Computed values

Calculations on a nitrogen vacancy defect in monoclinic ordered In0.75Ga0.25N [Cm] (site 2a at 0.43 0 0.1) with DD-RSH-CAM (remark: further charges may be stable) yield a (1+/0) charge transition level above the VBM of 0.98 eV and a (1+/0) charge transition level below the CBM of 0.00 eV.
Calculations on In on Cd's site in AgCd2InSe4 [I-42m] (in the growth that favours it most) with r²SCAN+rVV10 with HSE06 band edges yield an energy of defect formation with the Fermi level at the gap centre of -0.11 eV.
Calculations on the (100) surface of orthorhombic BaAg [Pnma] (top layer Ba, then Ag) with r2SCAN meta-GGA yield a surface formation energy of 0.55 J/m².
Calculations on monoclinic La2O2(O2) [C2/m] with r2SCAN meta-GGA yield an average volume per atom of 15.5 A^3/atom.